Computed values

CdZn3O4 (Pmn21), holes / r2SCAN + spin-orbit coupling (remark: The undoped crystal's own electrons and holes change the coefficient by 10 μV/K or more up to 10¹⁹ per cm³ at 900 K, and the second set's often at heavier doping and lower temperature too. Those values, of which some even have their sign reversed, hang on the gap, and on giving electrons and holes the same relaxation time. r2SCAN usually makes a gap too narrow. HSE06 gives these bands a gap of 1.98 eV) / Seebeck coefficient S at T = 300 K and doping concentration 1e+18 cm⁻³: 623 μV/K / Seebeck coefficient S at T = 300 K and doping concentration 1e+19 cm⁻³: 426 μV/K / Seebeck coefficient S at T = 300 K and doping concentration 1e+20 cm⁻³: 240 μV/K / Seebeck coefficient S at T = 300 K and doping concentration 1e+21 cm⁻³: 96 μV/K
barium selenite (BaSeO3) (No. 11), hole carriers / r2SCAN + spin-orbit coupling / Seebeck coefficient S at T = 300 K and doping concentration 1e+18 cm⁻³: 654 μV/K / Seebeck coefficient S at T = 300 K and doping concentration 1e+19 cm⁻³: 456 μV/K / Seebeck coefficient S at T = 300 K and doping concentration 1e+20 cm⁻³: 261 μV/K / Seebeck coefficient S at T = 300 K and doping concentration 1e+21 cm⁻³: 91 μV/K